Ba4As2Te [Cc], (1 0 0) facet / r2SCAN+rVV10 (remark: may be polar) / surface energy σ: 0.69 J/m²